Formula; System; Functional; Remark; E_seg relative to the middle of the film (negative means favorable) [eV per Nd]
a free-standing (-111) film of 6 cation layers cut from monoclinic (P21/c) HfO2; bare, doped with 2 Nd for Hf and 1 O vacancy per 44 Å² cell, dopants in the second cation layer; one-shot HSE06 on r2SCAN+rVV10 orbitals and geometries; "the same calculation in r2SCAN+rVV10 missed its lab check; includes a move of the O vacancy to the surface"; -0.426
substrate-free ZrO₂ film 6 cation layers thick, cut parallel to the (101) plane of the tetragonal P42/nmc crystal; indexed to lattice parameters 3.6, 3.6 and 5.2 Å, clean slab, each 45 Å² surface cell containing 1 O vacancy and 2 Nd on outermost-layer Zr sites; r2SCAN on r2SCAN+rVV10 geometries; "the same calculation in r2SCAN+rVV10 missed its lab check; the doped film is only metastable with the dopants in the middle; includes a rearrangement of a face with the dopants in the middle"; -0.834